Computed values

pristine TiN(100), N atom (in C6H18N3Zr; bonded to 2 C and Zr, and to Ti of the surface; one of 2 alike) of the adsorbed product of the step Zr(NMe2)4 → Zr(NMe2)3* + NMe2*, coverage 0.86 × 10¹⁴ cm⁻² by r2SCAN on r2SCAN+rVV10 geometries (remark: the program warned about the relaxation's electronic state; the product may have lower forms) -> Bader charge of N (ground state) -1.33 e
HBr adsorbed on α-Al2O3(0001) fluorinated to 5.1 terminal (μ1) F and 5.1 bridging F per nm², not dissociated, surface concentration 0.73E14 cm-2 by rev-vdW-DF2//r2SCAN+rVV10 (remark: not checked against measurements) -> adsorption energy (negative if bound) -0.29 eV
gaseous Co(NH2)(chd), name: amido(1,3-cyclohexadiene)cobalt by G0W0@ωB97X-D3(BJ)//ωB97X-D3(BJ) (remark: not checked against measurements; a ground state's spin is unsure) -> binding energy of occupied level 7 (counted from the highest, with levels of like energy grouped) 8.9 eV, binding energy of occupied level 8 (counted from the highest, with levels of like energy grouped) 9.0 eV, binding energy of occupied level 9 (counted from the highest, with levels of like energy grouped) 9.5 eV, binding energy of occupied level 10 (counted from the highest, with levels of like energy grouped) 9.7 eV, binding energy of occupied level 11 (counted from the highest, with levels of like energy grouped) 10.6 eV, binding energy of occupied level 12 (counted from the highest, with levels of like energy grouped) 11.0 eV
β-ZrF4(100) decorated with a single ZrF4 unit, ligand transfer F* + HI → I* + HF, which hands I to the added Zr atom (originally bonded to 6 F), 1.54 nm² surface cell by transition-state theory on HSE06-D3(BJ)//r2SCAN+rVV10 (remark: r2SCAN+rVV10 missed its lab check on barriers; the products lie above the transition state) -> log10 of the rate of crossing the barrier in s⁻¹ (from the gas at 1 Torr, per free site, 150 °C) 1.6, log10 of the rate of crossing the barrier in s⁻¹ (from the gas at 1 Torr, per free site, 250 °C) 1.7, log10 of the rate of crossing the barrier in s⁻¹ (from the gas at 1 Torr, per free site, 350 °C) 1.7, log10 of the rate constant of crossing the barrier in s⁻¹ (from the adsorbed state, 150 °C) 7.8, log10 of the rate constant of crossing the barrier in s⁻¹ (from the adsorbed state, 250 °C) 8.6, log10 of the rate constant of crossing the barrier in s⁻¹ (from the adsorbed state, 350 °C) 9.1
a-SiO2 surface with an areal OH density of 4.1 × 10¹⁴ cm⁻², reaction (O)2ZrCl2* + H2O → (O)2ZrCl(OH)* + HCl (co-reactant's ligand exchange; following O-H* + ZrCl4 → O-ZrCl3* + HCl and then O-H* + O-ZrCl3* → (O)2ZrCl2* + HCl; the grafted Zr is bonded to two O and one OH of the surface), 1.45 nm² supercell by RPBE//r2SCAN+rVV10 (remark: not checked against measurements; one patch of a glass that a learned potential made) -> reaction energy (from the separated reactants to the separated products) 0.29 eV, reaction energy (from the separated reactants to the separated products, at the best site found) 0.25 eV, reaction energy (from the separated reactants to the adsorbed products, before desorption) 0.22 eV, desorption energy of the gaseous product 0.07 eV
the aqueous cleavage of the In-O bond of In(OH)2(H2O)-OSi(OH)3 (a cluster model of a silicate of In) by HF2⁻, 3 further explicit waters, etchant at 1 mol/L, a path on which the metal first binds the new group by ωB97M-V/SMD//B3LYP-D4 (remark: this method missed its lab check; includes the metal's uptake of water; the metal may hold too few waters; forms with a further bridge, which can be much lower, were left out) -> Gibbs energy of the reactant complex relative to the separated reactants (25 °C) -50.4 kJ/mol, Gibbs energy of the first transition state relative to the separated reactants (In-F forms, 25 °C) -28.7 kJ/mol, Gibbs energy of the first intermediate relative to the separated reactants (with the bond whole and a new group other than water on the metal, 25 °C) -64.7 kJ/mol, Gibbs energy of the second transition state relative to the separated reactants (In-F forms, 25 °C) -39.4 kJ/mol, Gibbs energy of the second intermediate relative to the separated reactants (with the bond whole and a new group other than water on the metal, 25 °C) -68.6 kJ/mol, Gibbs energy of the third transition state relative to the separated reactants (2 H transfers, 25 °C) -44.5 kJ/mol
Ru(10-10) surface carrying 8.7 adsorbed sulfur atoms per nm², with no termination before adsorption, removal of one surface atom as Ru(g), 0.92 nm² surface cell by rev-vdW-DF2//r2SCAN+rVV10 (remark: not checked against measurements; an upper bound; r2SCAN+rVV10's magnetism here may be an artefact) -> removal energy (at the easiest site found, with any ligands taken from the surface) 9.20 eV
Nb3/Mo(110), lowest-energy structure found, unreacted with the surface by PBEsol (remark: the same calculation in r2SCAN+rVV10 missed its lab check) -> binding energy per atom against isolated adatoms (positive if bound) 0.46 eV, energy to detach one atom as an isolated adatom 0.76 eV, energy per atom relative to the bulk metal 0.40 eV
the aqueous cleavage of the In-O bond of In(OH)2(H2O)-OIn(OH)2(H2O) (a cluster model of In2O3) by HF with H3O⁺, 3 further explicit waters, etchant at 1 mol/L, its parts already together, a path on which the metal first binds the new group by r2SCAN-D4/SMD//B3LYP-D4 (remark: this method missed its lab check; a structure keeps a stray imaginary mode; includes the metal's uptake of water; the metal may hold too few waters; forms with a further bridge, which can be much lower, were left out) -> Gibbs energy of the first intermediate relative to the separated reactants (with the bond whole and a new group other than water on the metal, 25 °C) -151.0 kJ/mol
Ge(110) terminated with one F per outermost Ge atom, etch step (*Ge)(*GeF)GeF2 + H(g) → (*GeF)GeHF2 + *Ge• (H• breaking the Ge-Ge back bond; once the site has reacted with 1 F2), 1.36 nm² surface cell by rev-vdW-DF2//r2SCAN+rVV10 (remark: not checked against measurements) -> reaction energy (from the separated reactants to the product) -2.26 eV
tetragonal Al3Hf (space group I4/mmm, tetragonal), freestanding 0.48-nm-diameter nanowire oriented along the [110] direction, D0₂₂ structure, 6 atoms per repeat, Al4Hf2 by r2SCAN (remark: not checked against measurements; partly reconstructed from the ideal cut; magnetic here, unlike the bulk, perhaps spuriously) -> excess energy over the bulk crystal (0 K, surplus atoms referred to Hf metal) 1.713 eV/atom, excess energy per nominal surface area (0 K, surplus atoms referred to Hf metal) 1.96 J/m²
am-Ga2O3, O atom (bonded to 2 Ga; to 3 Ga without the defect; 1.44 Å from the defect) at an O vacancy holding two H (charge +2; as one H on metal and a hydroxyl; the missing O was bonded to 3 Ga; nearest metals Ga at 1.8 Å, Ga at 1.8 Å, Ga at 2.3 Å, Ga at 2.9 Å and Ga at 3.3 Å) by r2SCAN (remark: not checked against measurements; a learned potential made the glass; without the cell's charged background, about 0.2 eV higher per unit of positive charge; with the core hole its sign may differ) -> initial-state O 1s binding-energy shift (relative to its element's mean in the defect-free film) -0.30 eV, initial-state O 1s binding-energy shift (relative to the same atom without the defect) 0.22 eV
hydroxylated hexagonal La2O3(0001) (10.0 OH/nm²), Cl atom (in AlCl2; bonded to Al; accepting an H bond from O; one of 2 alike) of the adsorbed product of the step O-H* + AlCl3 → O-AlCl2* + HCl, coverage 0.83 × 10¹⁴ cm⁻² by r2SCAN ΔSCF on r2SCAN+rVV10 geometries (remark: not checked against measurements; one of several forms of this termination; the surface is metastable, as it has a lower form; the product may have lower forms) -> initial-state part of the Cl 2p3/2 shift (relative to Cl bonded to Al in gaseous AlCl3) -2.33 eV
monoclinic ZrO2 (space group P21/c), Cl on O's site next to Sr on Zr's site, charge -1, on the O site with 3 Zr at 2.05 to 2.16 Å, atom: Zr with 6 O at 2.04 to 2.22 Å and 1 Cl at 2.48 Å, 2.5 Å from the defect by r2SCAN ΔSCF (remark: such values missed their lab check, which had only other elements) -> core-level Zr 3d binding-energy shift (relative to the perfect crystal) -0.24 eV, initial-state part of the Zr 3d shift (relative to the perfect crystal) -0.18 eV, final-state (screening) part of the Zr 3d shift (relative to the perfect crystal) -0.06 eV
gaseous ZnMe(tBu), name: (tert-butyl)(methyl)zinc by binary-encounter-Bethe (BEB) theory on G0W0 levels//ωB97X-D3(BJ) (remark: not checked against measurements) -> electron-impact ionization rate coefficient (Maxwellian electrons, kT = 2 eV) 5.1e-16 m³/s, electron-impact ionization rate coefficient (Maxwellian electrons, kT = 3 eV) 3.9e-15 m³/s, electron-impact ionization rate coefficient (Maxwellian electrons, kT = 5 eV) 2.5e-14 m³/s, electron-impact ionization rate coefficient (Maxwellian electrons, kT = 10 eV) 1.3e-13 m³/s
reaction Co(CH3N(CH3)CH2CHN(CH3)CH3)Cl* → CoCl* + CH3N(CH3)CH2CHN(CH3)CH3* on Co(0001) by rev-vdW-DF2 (remark: this method puts whole depositions too far uphill) -> reaction energy (each species adsorbed separately) 0.10 eV
clean monoclinic HfO2(-111) surface, band of the Hf-N stretch of N bonded to two C and Hf (mixed with the torsion of CH3 bonded to N; one mode per cell) at the reacting site after the step SiMe2(NMe2)2 → SiMe2(NMe2)* + NMe2*, cell area 1.3 nm² by rev-vdW-DF2 (remark: such values missed their lab check in r2SCAN+rVV10; the product may have lower forms; less sure, as it couples to atoms that were held) -> harmonic wavenumber 309 cm-1
gas-phase formation of TaH2(CH3)Cl2 and SiH3CH3 from TaH(CH3)2Cl2 and SiH4 via ligand exchange by PBE0-D3(BJ)//ωB97X-D3(BJ) (remark: not checked against measurements) -> reaction enthalpy at 298 K 8.1 kJ/mol
Langmuir–Hinshelwood step Al(CH3CH(CH2)CH3)2* + Ti(CH3)Cl3* → Al(CH3CH(CH2)CH3)2Cl* + Ti(CH3)Cl2* on the Al-terminated Al3Ti(110) slab by r2SCAN+rVV10//rev-vdW-DF2 (remark: this method puts whole depositions too far uphill; may include the slab's own magnetism) -> reaction energy (each species adsorbed separately) 0.15 eV
amorphous InGaZnO4 (cooled at 3 K/ps), O atom (bonded to 2 In, 1 Ga and 1 Zn; to 1 In, 1 Ga and 1 Zn without the defect; 3.91 Å from the defect) at an O vacancy holding one H (charge -1; as H on metal; the missing O was bonded to 2 In and 1 Zn; nearest metals In at 1.8 Å, In at 1.9 Å, Zn at 2.2 Å, Ga at 3.3 Å and Zn at 3.5 Å) by LAK on r2SCAN geometries (remark: such values missed their lab check; a learned potential made the glass; it may ionize in a larger cell; metals trap two of the electrons, and in HSE06 such forms are almost never as stable as charge +1) -> quadrupole coupling C_Q of ¹⁷O 2.49 MHz
1T-TiS2 monolayer, free-standing, with adjacent upper-face and lower-face S vacancies at minimum separation and one V atom, at the saddle point for penetration through the sheet by r2SCAN+rVV10 -> distance from the sheet's mid-plane 0.37 Å, Bader charge of V 1.19 e, Hirshfeld moment of V 2.30 μB, net spin moment 5 μB, shortest V-S distance 2.31 Å, shortest V-Ti distance 2.81 Å
polar o-phase (Pca21) Hf0.5Zr0.5O2 (111) film with 6 layers of metal ions and vacuum on both sides, polar axis c, Hf and Zr in alternate planes, with 1 × (OH⁻ added on the positive face and H⁺ added on the negative face), doped with 2 La for Hf and 1 O vacancy per 45 Å² cell, dopants in the middle layers by r2SCAN+rVV10 (remark: not checked against measurements; the doped film is only metastable; sensitive to the arrangement of H; the k-mesh can miss a band edge) -> ionisation energy (polarization's positive face) 6.59 eV, ionisation energy (polarization's negative face) 5.94 eV, electron affinity (polarization's positive face) 2.55 eV, electron affinity (polarization's negative face) 1.91 eV, computed band gap (counting any surface states) 4.04 eV
gallium zinc oxide (amorphous, 1 Ga per 2 Zn), O atom (bonded to 1 Ga and 2 Zn; 3.43 Å from the defect) at interstitial H (charge -1; as H on metal; nearest metals Zn at 1.7 Å, Ga at 1.7 Å, Ga at 2.7 Å, Zn at 2.8 Å and Zn at 3.1 Å) by r2SCAN (remark: not checked against measurements; a learned potential made the glass; usually not the lowest form at this charge; without the cell's charged background, about 0.2 eV higher per unit of positive charge; with the core hole its sign may differ) -> initial-state O 1s binding-energy shift (relative to its element's mean in the defect-free film) -0.27 eV, initial-state O 1s binding-energy shift (relative to the same atom without the defect) -0.04 eV
CaMgSi2O6 in non-crystalline form, reaction Si-O + HF → Si-F + H-O of one molecule with one Si-O bond, product of attack on a representative 1.65 Å Si–O bond, attacked Si initially coordinated by 4 O, leaving O by 2 Si at 121° to that bond by r2SCAN+rVV10 (remark: a learned potential made the glass; other bonds change too) -> Bader charge of the attacked Si 3.23 e, Bader charge of the leaving O -1.50 e, Bader charge of the molecule's F -0.87 e, Bader charge of the transferred H 0.66 e